Relaxed structures from a DFT study of CoH(PF3)4 adsorbed on Si-terminated CoSi2(111) precovered with 4.7 I per nm²

They can include metastable forms and reference structures, such as a clean host or a free molecule. Learned potentials proposed many of the starting structures, and made any amorphous part.

A slab (Co49F12HI7P4Si96), relaxed in rev-vdW-DF2 with the first 72 atoms held:
169
Lattice="13.1029 0 0 -6.5515 11.3475 0 0 0 32.5" pbc="T T F"
Si 4.368 0 6
Si 10.919 0 6
Si 1.092 1.891 6
Si 7.643 1.891 6
Si -2.184 3.783 6
Si 4.368 3.783 6
Si 1.092 5.674 6
Si 7.643 5.674 6
Si -2.184 7.565 6
Si 4.368 7.565 6
Si -5.46 9.456 6
Si 1.092 9.456 6
Co 2.184 0 6.772
Co 8.735 0 6.772
Co -1.092 1.891 6.772
Co 5.46 1.891 6.772
Co 2.184 3.783 6.772
Co 8.735 3.783 6.772
Co -1.092 5.674 6.772
Co 5.459 5.674 6.772
Co -4.368 7.565 6.772
Co 2.184 7.565 6.772
Co -1.092 9.456 6.772
Co 5.459 9.456 6.772
Si 0 0 7.544
Si 6.551 0 7.544
Si 3.276 1.891 7.544
Si 9.827 1.891 7.544
Si 0 3.783 7.544
Si 6.551 3.783 7.544
Si -3.276 5.674 7.544
Si 3.276 5.674 7.544
Si 0 7.565 7.544
Si 6.551 7.565 7.544
Si -3.276 9.456 7.544
Si 3.276 9.456 7.544
Si 2.184 0 9.088
Si 8.735 0 9.088
Si -1.092 1.891 9.088
Si 5.46 1.891 9.088
Si 2.184 3.783 9.088
Si 8.735 3.783 9.088
Si -1.092 5.674 9.088
Si 5.459 5.674 9.088
Si -4.368 7.565 9.088
Si 2.184 7.565 9.088
Si -1.092 9.456 9.088
Si 5.459 9.456 9.088
Co 0 0 9.861
Co 6.551 0 9.861
Co 3.276 1.891 9.861
Co 9.827 1.891 9.861
Co 0 3.783 9.861
Co 6.551 3.783 9.861
Co -3.276 5.674 9.861
Co 3.276 5.674 9.861
Co 0 7.565 9.861
Co 6.551 7.565 9.861
Co -3.276 9.456 9.861
Co 3.276 9.456 9.861
Si 4.368 0 10.633
Si 10.919 0 10.633
Si 1.092 1.891 10.633
Si 7.643 1.891 10.633
Si -2.184 3.783 10.633
Si 4.368 3.783 10.633
Si 1.092 5.674 10.633
Si 7.643 5.674 10.633
Si -2.184 7.565 10.633
Si 4.368 7.565 10.633
Si -5.46 9.456 10.633
Si 1.092 9.456 10.633
Si 6.533 0.006 12.17
Si 13.092 0.015 12.177
Si 3.29 1.878 12.17
Si 9.815 1.896 12.181
Si 0.021 3.78 12.172
Si 6.541 3.764 12.178
Si -3.262 5.684 12.166
Si 3.285 5.665 12.181
Si 0.018 7.563 12.178
Si 6.553 7.583 12.166
Si -3.272 9.461 12.182
Si 3.262 9.473 12.172
Co -2.168 3.8 12.922
Co 7.646 5.68 12.88
Co 4.374 7.587 12.921
Co 4.368 0 13.002
Co 10.897 0.005 12.968
Co 1.117 1.895 12.954
Co 7.624 1.878 12.976
Co 4.366 3.76 12.976
Co 1.105 5.658 12.969
Co -2.163 7.559 12.952
Co 1.083 9.48 12.955
Co 7.629 9.472 12.95
Si -1.089 1.905 13.673
Si 8.737 3.787 13.66
Si -1.068 5.675 13.735
Si 5.461 5.678 13.662
Si -4.363 7.573 13.673
Si 2.194 7.574 13.674
Si -1.098 9.444 13.728
Si 5.448 9.478 13.73
Si -4.375 11.337 13.728
Si 8.717 0.015 13.755
Si 5.456 1.886 13.786
Si 2.206 3.775 13.754
Si 7.637 5.666 15.128
Si 1.11 1.893 15.227
Si -2.194 3.835 15.197
Si -2.199 7.491 15.239
Si 4.416 7.582 15.196
Si 7.588 9.408 15.235
Si 1.084 9.473 15.229
Si 10.861 0.025 15.251
Si 7.644 1.937 15.273
Si 4.407 3.807 15.273
Si 1.14 5.636 15.253
Si -2.197 11.325 15.288
Co -1.1 1.919 15.977
Co 8.741 3.809 15.958
Co 5.477 5.692 15.962
Co 8.711 7.525 15.988
Co 2.21 7.571 15.979
Co -1.051 5.66 16.122
Co -1.127 9.381 16.076
Co 5.426 9.487 16.11
Co -4.417 11.279 16.077
Co 8.699 0.015 16.16
Co 5.448 1.871 16.191
Co 2.215 3.757 16.156
Si 13.036 0.07 16.543
Si 0.093 7.542 16.548
Si -3.337 9.352 16.546
Si 3.249 1.841 16.608
Si -0.014 3.716 16.581
Si 3.225 9.411 16.581
Si -0.029 11.299 16.609
Si 9.867 2.006 16.662
Si 6.62 3.901 16.678
Si 9.734 5.66 16.687
Si 3.353 5.765 16.665
Si 6.583 7.482 16.683
I 2.288 0.467 18.721
I 2.321 4.487 18.749
I -1.631 5.665 18.747
I 5.739 9.028 18.732
I -0.732 9.765 18.721
I 9.289 0.497 18.757
I 5.823 2.505 18.765
F 7.596 5.945 19.699
F 8.467 4.032 20.803
H 5.466 4.822 20.974
F 3.622 6.891 20.975
P 7.693 5.362 21.158
F 8.939 6.204 21.652
F 5.86 2.096 22.24
F 3.708 3.09 22.213
P 4.619 6.802 22.191
F 5.129 8.301 22.168
Co 5.982 5.246 22.309
P 5.154 3.412 22.756
F 3.557 6.977 23.35
P 6.816 5.707 24.15
F 4.932 2.957 24.253
F 7.521 7.098 24.343
F 7.963 4.791 24.716
F 5.896 5.734 25.424

A slab (Co49F12HI7P4Si96), relaxed in rev-vdW-DF2 with the first 72 atoms held:
169
Lattice="13.1029 0 0 -6.5515 11.3475 0 0 0 32.5" pbc="T T F"
Si 4.368 0 6
Si 10.919 0 6
Si 1.092 1.891 6
Si 7.643 1.891 6
Si -2.184 3.783 6
Si 4.368 3.783 6
Si 1.092 5.674 6
Si 7.643 5.674 6
Si -2.184 7.565 6
Si 4.368 7.565 6
Si -5.46 9.456 6
Si 1.092 9.456 6
Co 2.184 0 6.772
Co 8.735 0 6.772
Co -1.092 1.891 6.772
Co 5.46 1.891 6.772
Co 2.184 3.783 6.772
Co 8.735 3.783 6.772
Co -1.092 5.674 6.772
Co 5.459 5.674 6.772
Co -4.368 7.565 6.772
Co 2.184 7.565 6.772
Co -1.092 9.456 6.772
Co 5.459 9.456 6.772
Si 0 0 7.544
Si 6.551 0 7.544
Si 3.276 1.891 7.544
Si 9.827 1.891 7.544
Si 0 3.783 7.544
Si 6.551 3.783 7.544
Si -3.276 5.674 7.544
Si 3.276 5.674 7.544
Si 0 7.565 7.544
Si 6.551 7.565 7.544
Si -3.276 9.456 7.544
Si 3.276 9.456 7.544
Si 2.184 0 9.088
Si 8.735 0 9.088
Si -1.092 1.891 9.088
Si 5.46 1.891 9.088
Si 2.184 3.783 9.088
Si 8.735 3.783 9.088
Si -1.092 5.674 9.088
Si 5.459 5.674 9.088
Si -4.368 7.565 9.088
Si 2.184 7.565 9.088
Si -1.092 9.456 9.088
Si 5.459 9.456 9.088
Co 0 0 9.861
Co 6.551 0 9.861
Co 3.276 1.891 9.861
Co 9.827 1.891 9.861
Co 0 3.783 9.861
Co 6.551 3.783 9.861
Co -3.276 5.674 9.861
Co 3.276 5.674 9.861
Co 0 7.565 9.861
Co 6.551 7.565 9.861
Co -3.276 9.456 9.861
Co 3.276 9.456 9.861
Si 4.368 0 10.633
Si 10.919 0 10.633
Si 1.092 1.891 10.633
Si 7.643 1.891 10.633
Si -2.184 3.783 10.633
Si 4.368 3.783 10.633
Si 1.092 5.674 10.633
Si 7.643 5.674 10.633
Si -2.184 7.565 10.633
Si 4.368 7.565 10.633
Si -5.46 9.456 10.633
Si 1.092 9.456 10.633
Si 6.534 0.006 12.17
Si 13.092 0.014 12.178
Si 3.291 1.878 12.17
Si 9.815 1.895 12.181
Si 0.021 3.779 12.172
Si 6.542 3.764 12.178
Si -3.261 5.684 12.166
Si 3.287 5.665 12.181
Si 0.019 7.563 12.178
Si 6.554 7.582 12.166
Si -3.273 9.462 12.182
Si 3.264 9.472 12.172
Co -2.169 3.799 12.92
Co 7.648 5.679 12.881
Co 4.376 7.587 12.922
Co 4.368 -0.001 13.002
Co 10.899 0.003 12.969
Co 1.117 1.894 12.954
Co 7.625 1.878 12.978
Co 4.366 3.76 12.976
Co 1.107 5.658 12.966
Co -2.163 7.56 12.95
Co 1.083 9.48 12.955
Co 7.629 9.47 12.952
Si -1.089 1.904 13.673
Si 8.738 3.787 13.663
Si -1.067 5.675 13.729
Si 5.463 5.678 13.662
Si -4.363 7.572 13.675
Si 2.195 7.574 13.674
Si -1.097 9.444 13.728
Si 5.449 9.477 13.734
Si -4.375 11.336 13.727
Si 8.719 0.015 13.755
Si 5.457 1.885 13.784
Si 2.206 3.774 13.753
Si 7.64 5.665 15.129
Si 1.11 1.891 15.227
Si -2.193 3.833 15.195
Si 1.143 5.636 15.249
Si -2.198 7.492 15.236
Si 4.419 7.582 15.198
Si 7.588 9.405 15.239
Si 1.086 9.474 15.228
Si 10.863 0.022 15.252
Si 7.646 1.937 15.275
Si 4.407 3.806 15.273
Si -2.196 11.323 15.287
Co -1.1 1.916 15.977
Co 8.743 3.808 15.964
Co 5.479 5.691 15.961
Co 8.714 7.524 15.991
Co 2.212 7.571 15.978
Co -1.047 5.659 16.108
Co -1.125 9.38 16.077
Co 5.428 9.485 16.119
Co -4.415 11.277 16.076
Co 8.701 0.014 16.16
Co 5.447 1.871 16.187
Co 2.214 3.757 16.157
Si 13.037 0.069 16.547
Si 0.095 7.541 16.543
Si -3.334 9.351 16.546
Si 3.248 1.84 16.606
Si -0.014 3.715 16.577
Si 3.226 9.41 16.583
Si -0.028 11.3 16.609
Si 9.869 2.005 16.666
Si 6.621 3.9 16.678
Si 9.742 5.66 16.688
Si 3.355 5.764 16.663
Si 6.586 7.478 16.69
I 2.276 0.463 18.72
I 2.327 4.496 18.748
I -1.581 5.692 18.73
I 5.724 8.993 18.742
I -0.735 9.777 18.72
I 9.286 0.496 18.757
I 5.807 2.496 18.77
F 7.674 5.88 19.85
F 8.894 3.945 20.487
H 5.986 4.012 21.139
F 4.471 6.502 21.086
P 8.034 5.082 21.161
F 9.229 5.995 21.655
F 7.322 1.498 22.147
F 3.383 4.75 22.253
P 4.733 5.566 22.33
Co 6.511 4.528 22.442
F 5.016 1.771 22.617
P 6.378 2.518 22.899
F 4.306 6.585 23.462
P 7.259 5.267 24.229
F 6.621 1.99 24.369
F 7.531 6.809 24.362
F 8.649 4.744 24.748
F 6.43 5.064 25.549

A slab (Co49F12HI7P4Si96), relaxed in rev-vdW-DF2 with the first 72 atoms held:
169
Lattice="13.1029 0 0 -6.5515 11.3475 0 0 0 32.5" pbc="T T F"
Si 4.368 0 6
Si 10.919 0 6
Si 1.092 1.891 6
Si 7.643 1.891 6
Si -2.184 3.783 6
Si 4.368 3.783 6
Si 1.092 5.674 6
Si 7.643 5.674 6
Si -2.184 7.565 6
Si 4.368 7.565 6
Si -5.46 9.456 6
Si 1.092 9.456 6
Co 2.184 0 6.772
Co 8.735 0 6.772
Co -1.092 1.891 6.772
Co 5.46 1.891 6.772
Co 2.184 3.783 6.772
Co 8.735 3.783 6.772
Co -1.092 5.674 6.772
Co 5.459 5.674 6.772
Co -4.368 7.565 6.772
Co 2.184 7.565 6.772
Co -1.092 9.456 6.772
Co 5.459 9.456 6.772
Si 0 0 7.544
Si 6.551 0 7.544
Si 3.276 1.891 7.544
Si 9.827 1.891 7.544
Si 0 3.783 7.544
Si 6.551 3.783 7.544
Si -3.276 5.674 7.544
Si 3.276 5.674 7.544
Si 0 7.565 7.544
Si 6.551 7.565 7.544
Si -3.276 9.456 7.544
Si 3.276 9.456 7.544
Si 2.184 0 9.088
Si 8.735 0 9.088
Si -1.092 1.891 9.088
Si 5.46 1.891 9.088
Si 2.184 3.783 9.088
Si 8.735 3.783 9.088
Si -1.092 5.674 9.088
Si 5.459 5.674 9.088
Si -4.368 7.565 9.088
Si 2.184 7.565 9.088
Si -1.092 9.456 9.088
Si 5.459 9.456 9.088
Co 0 0 9.861
Co 6.551 0 9.861
Co 3.276 1.891 9.861
Co 9.827 1.891 9.861
Co 0 3.783 9.861
Co 6.551 3.783 9.861
Co -3.276 5.674 9.861
Co 3.276 5.674 9.861
Co 0 7.565 9.861
Co 6.551 7.565 9.861
Co -3.276 9.456 9.861
Co 3.276 9.456 9.861
Si 4.368 0 10.633
Si 10.919 0 10.633
Si 1.092 1.891 10.633
Si 7.643 1.891 10.633
Si -2.184 3.783 10.633
Si 4.368 3.783 10.633
Si 1.092 5.674 10.633
Si 7.643 5.674 10.633
Si -2.184 7.565 10.633
Si 4.368 7.565 10.633
Si -5.46 9.456 10.633
Si 1.092 9.456 10.633
Si 6.533 0.006 12.17
Si 13.092 0.014 12.178
Si 3.29 1.878 12.17
Si 9.814 1.895 12.181
Si 0.02 3.78 12.172
Si 6.541 3.764 12.178
Si -3.262 5.684 12.166
Si 3.286 5.665 12.181
Si 0.018 7.564 12.178
Si 6.553 7.582 12.166
Si -3.273 9.462 12.182
Si 3.263 9.472 12.172
Co -2.169 3.799 12.921
Co 7.647 5.68 12.881
Co 4.375 7.587 12.922
Co 4.367 0 13.002
Co 10.898 0.004 12.968
Co 1.116 1.895 12.954
Co 7.625 1.878 12.977
Co 4.366 3.76 12.976
Co 1.106 5.658 12.967
Co -2.164 7.56 12.951
Co 1.083 9.48 12.955
Co 7.628 9.471 12.951
Si -1.09 1.904 13.673
Si 8.737 3.787 13.663
Si -1.068 5.675 13.73
Si 5.462 5.678 13.662
Si -4.364 7.572 13.674
Si 2.194 7.574 13.674
Si -1.098 9.444 13.728
Si 5.448 9.478 13.733
Si -4.375 11.336 13.727
Si 8.718 0.015 13.755
Si 5.456 1.886 13.784
Si 2.205 3.775 13.753
Si 7.639 5.666 15.129
Si 1.11 1.892 15.226
Si -2.194 3.834 15.196
Si 1.141 5.637 15.25
Si -2.199 7.492 15.237
Si 4.417 7.583 15.197
Si 7.587 9.406 15.238
Si 1.085 9.474 15.228
Si 10.862 0.023 15.252
Si 7.644 1.938 15.275
Si 4.406 3.807 15.273
Si -2.197 11.324 15.287
Co -1.101 1.917 15.977
Co 8.742 3.808 15.963
Co 5.478 5.691 15.962
Co 8.712 7.525 15.991
Co 2.211 7.571 15.978
Co -1.049 5.66 16.111
Co -1.127 9.38 16.077
Co 5.426 9.486 16.116
Co -4.416 11.278 16.076
Co 8.7 0.015 16.16
Co 5.446 1.872 16.188
Co 2.213 3.758 16.156
Si 13.036 0.07 16.546
Si 0.093 7.542 16.544
Si -3.336 9.351 16.546
Si 3.247 1.841 16.606
Si -0.015 3.716 16.577
Si 3.225 9.411 16.583
Si -0.029 11.3 16.609
Si 9.868 2.006 16.665
Si 6.619 3.901 16.679
Si 9.739 5.66 16.688
Si 3.353 5.765 16.663
Si 6.584 7.479 16.689
I 2.277 0.464 18.72
I 2.321 4.495 18.747
I -1.593 5.687 18.734
I 5.724 9.004 18.739
I -0.735 9.775 18.72
I 9.284 0.5 18.758
I 5.806 2.497 18.77
F 7.616 5.902 19.819
F 8.832 3.987 20.522
F 4.39 6.579 21.044
H 5.897 4.088 21.132
P 7.96 5.139 21.155
F 9.146 6.067 21.641
F 7.197 1.573 22.167
F 3.295 4.862 22.255
P 4.653 5.668 22.305
Co 6.422 4.615 22.431
F 4.896 1.878 22.637
P 6.267 2.611 22.91
F 4.243 6.714 23.418
P 7.167 5.367 24.214
F 7.454 6.908 24.331
F 6.505 2.095 24.385
F 8.548 4.836 24.748
F 6.328 5.187 25.53

A slab (Co49F12HI7P4Si96), relaxed in rev-vdW-DF2 with the first 72 atoms held:
169
Lattice="13.1029 0 0 -6.5515 11.3475 0 0 0 32.5" pbc="T T F"
Si 4.368 0 6
Si 10.919 0 6
Si 1.092 1.891 6
Si 7.643 1.891 6
Si -2.184 3.783 6
Si 4.368 3.783 6
Si 1.092 5.674 6
Si 7.643 5.674 6
Si -2.184 7.565 6
Si 4.368 7.565 6
Si -5.46 9.456 6
Si 1.092 9.456 6
Co 2.184 0 6.772
Co 8.735 0 6.772
Co -1.092 1.891 6.772
Co 5.46 1.891 6.772
Co 2.184 3.783 6.772
Co 8.735 3.783 6.772
Co -1.092 5.674 6.772
Co 5.459 5.674 6.772
Co -4.368 7.565 6.772
Co 2.184 7.565 6.772
Co -1.092 9.456 6.772
Co 5.459 9.456 6.772
Si 0 0 7.544
Si 6.551 0 7.544
Si 3.276 1.891 7.544
Si 9.827 1.891 7.544
Si 0 3.783 7.544
Si 6.551 3.783 7.544
Si -3.276 5.674 7.544
Si 3.276 5.674 7.544
Si 0 7.565 7.544
Si 6.551 7.565 7.544
Si -3.276 9.456 7.544
Si 3.276 9.456 7.544
Si 2.184 0 9.088
Si 8.735 0 9.088
Si -1.092 1.891 9.088
Si 5.46 1.891 9.088
Si 2.184 3.783 9.088
Si 8.735 3.783 9.088
Si -1.092 5.674 9.088
Si 5.459 5.674 9.088
Si -4.368 7.565 9.088
Si 2.184 7.565 9.088
Si -1.092 9.456 9.088
Si 5.459 9.456 9.088
Co 0 0 9.861
Co 6.551 0 9.861
Co 3.276 1.891 9.861
Co 9.827 1.891 9.861
Co 0 3.783 9.861
Co 6.551 3.783 9.861
Co -3.276 5.674 9.861
Co 3.276 5.674 9.861
Co 0 7.565 9.861
Co 6.551 7.565 9.861
Co -3.276 9.456 9.861
Co 3.276 9.456 9.861
Si 4.368 0 10.633
Si 10.919 0 10.633
Si 1.092 1.891 10.633
Si 7.643 1.891 10.633
Si -2.184 3.783 10.633
Si 4.368 3.783 10.633
Si 1.092 5.674 10.633
Si 7.643 5.674 10.633
Si -2.184 7.565 10.633
Si 4.368 7.565 10.633
Si -5.46 9.456 10.633
Si 1.092 9.456 10.633
Si 6.534 0.005 12.169
Si 13.092 0.015 12.178
Si 3.291 1.877 12.17
Si 9.815 1.895 12.181
Si 0.021 3.78 12.172
Si 6.541 3.763 12.178
Si -3.261 5.684 12.166
Si 3.285 5.665 12.181
Si 0.019 7.563 12.178
Si 6.553 7.582 12.166
Si -3.272 9.462 12.183
Si 3.263 9.473 12.172
Co -2.167 3.8 12.921
Co 7.647 5.679 12.879
Co 4.374 7.588 12.921
Co 4.37 0.001 13.002
Co 10.899 0.004 12.97
Co 1.117 1.896 12.954
Co 7.625 1.877 12.977
Co 4.366 3.758 12.977
Co 1.105 5.657 12.97
Co -2.162 7.559 12.951
Co 1.083 9.48 12.956
Co 7.628 9.472 12.95
Si -1.089 1.905 13.674
Si 8.738 3.786 13.659
Si -1.068 5.675 13.733
Si 5.462 5.678 13.658
Si -4.363 7.573 13.67
Si 2.194 7.574 13.674
Si -1.097 9.444 13.729
Si 5.449 9.478 13.734
Si -4.374 11.337 13.724
Si 8.718 0.015 13.756
Si 5.458 1.885 13.789
Si 2.206 3.775 13.755
Si 7.639 5.664 15.126
Si 1.111 1.894 15.228
Si -2.193 3.834 15.196
Si -2.198 7.491 15.237
Si 4.418 7.583 15.195
Si 7.586 9.407 15.237
Si 1.084 9.474 15.229
Si 10.863 0.023 15.254
Si 7.645 1.936 15.275
Si 4.409 3.804 15.274
Si 1.138 5.635 15.253
Si -2.193 11.327 15.288
Co -1.099 1.918 15.979
Co 8.742 3.807 15.955
Co 5.479 5.691 15.955
Co 8.711 7.525 15.984
Co 2.21 7.57 15.978
Co -1.051 5.66 16.121
Co -1.127 9.381 16.077
Co 5.427 9.485 16.122
Co -4.415 11.281 16.067
Co 8.7 0.014 16.16
Co 5.452 1.873 16.2
Co 2.216 3.758 16.16
Si 13.037 0.069 16.546
Si 0.094 7.542 16.548
Si -3.336 9.351 16.539
Si 3.253 1.841 16.607
Si -0.014 3.716 16.584
Si 3.225 9.41 16.583
Si -0.029 11.299 16.617
Si 9.868 2.005 16.663
Si 6.622 3.901 16.681
Si 9.732 5.66 16.684
Si 3.356 5.765 16.652
Si 6.586 7.477 16.685
I 2.299 0.442 18.706
I -1.656 5.683 18.74
I 5.729 8.977 18.745
I -0.729 9.764 18.723
I 9.294 0.484 18.757
I 5.831 2.545 18.782
I 2.315 4.497 18.756
F -0.822 2.383 20.265
F 12.86 0.331 21.317
H 1.58 3.063 21.312
P -0.409 1.858 21.689
F 0.041 5.665 21.821
F 3.247 0.598 22.04
F 4.2 2.763 22.194
F 11.247 1.755 22.319
F 2.371 5.668 22.259
Co 1.109 2.826 22.712
P 1.08 4.891 22.727
P 2.981 1.962 22.793
F 0.819 5.685 24.069
F 3.636 1.565 24.177
P 0.472 2.449 24.65
F 0.307 0.958 25.123
F -0.927 2.993 25.114
F 1.336 2.977 25.852
